Simulation summary

When rhombohedral GaAl₇O₁₂ (#148) is calculated with r2SCAN, Reuss's bound at 300 K, the r2SCAN Reuss-averaged bulk modulus at 300 K is 243.9 GPa.
We ran r2SCAN, Reuss's bound at 300 K on Ta2N (P-31m) and found that its r2SCAN Reuss-averaged bulk modulus at 300 K is 293.6 GPa. In experiments on Ta2N (phase not stated), the bulk modulus is 360 GPa.
When orthorhombic NdRhIn₂ (#63) is calculated with r2SCAN, Reuss's bound at 300 K, the r2SCAN Reuss-averaged bulk modulus at 300 K is 84.1 GPa.
When tetragonal Pd₅PbAs (#123) is calculated with r2SCAN, Reuss's bound at 300 K, the r2SCAN Reuss-averaged bulk modulus at 300 K is 136.1 GPa.
We ran r2SCAN+rVV10, Reuss's bound at 300 K on Ga2GeTe (I-42d) and found that its r2SCAN Reuss-averaged bulk modulus at 300 K is 53.8 GPa.
When tetragonal Hf₂TaSi₂ (#127) is calculated with r2SCAN, Reuss's bound at 300 K, the r2SCAN Reuss-averaged bulk modulus at 300 K is 169.1 GPa.
When CoTi4S8 (C2/m) is calculated with r2SCAN, Reuss's bound at 300 K, the r2SCAN Reuss-averaged bulk modulus at 300 K is 56.6 GPa.
When CaMgSi (P4/nmm) is calculated with r2SCAN, Reuss's bound at 300 K, the r2SCAN Reuss-averaged bulk modulus at 300 K is 49.1 GPa.
When CaB2C6 (Fmm2) is calculated with r2SCAN, Reuss's bound at 300 K, the r2SCAN Reuss-averaged bulk modulus at 300 K is 93.7 GPa.
We ran r2SCAN, Reuss's bound at 300 K on hexagonal Eu₂IrGa₃ (#194) and found that its r2SCAN Reuss-averaged bulk modulus at 300 K is 71.9 GPa.
When calcium ferrite-type CaAl₂O₄ is calculated with r2SCAN, Reuss's bound at 300 K, the r2SCAN Reuss-averaged bulk modulus at 300 K is 194.8 GPa.
When ringwoodite (dimagnesium silicate) is calculated with r2SCAN, Reuss's bound at 300 K, the r2SCAN Reuss-averaged bulk modulus at 300 K is 183.2 GPa. Measurements on it find a bulk modulus of 183 GPa (ringwoodite, 300 K, isothermal).
We ran r2SCAN, Reuss's bound at 300 K on zircon-type hafnium(IV) silicate and found that its r2SCAN Reuss-averaged bulk modulus at 300 K is 229.1 GPa.
When zinc-blende aluminium antimonide is calculated with r2SCAN+rVV10, Reuss's bound at 300 K, the r2SCAN Reuss-averaged bulk modulus at 300 K is 56.3 GPa. In the lab, it shows a bulk modulus of 59.2 GPa (298 K, adiabatic).
We ran r2SCAN, Reuss's bound at 300 K on monoclinic SrBiO₃ and found that its r2SCAN Reuss-averaged bulk modulus at 300 K is 115.5 GPa.